First-principles data

When the recoil ejection of Hf from the surface of hydroxylated monoclinic HfO2(-111), with 2.3 terminal OH, 2.3 bridging OH and 2.3 H2O per nm² (T = 0 K, cell area A = 1.31 nm², outward recoil ⊥ surface, Hf bound to 6 substrate O atoms, height −2.31 Å relative to the topmost atom) is calculated with r2SCAN meta-GGA, the mean length of its Hf–O bonds with the surface prior to the kick is 2.10 angstrom, the initial Bader charge of the Hf recoil atom is 2.63 e and the avg. Bader charge (bonded O neighbors, pre-kick) is -1.31 e.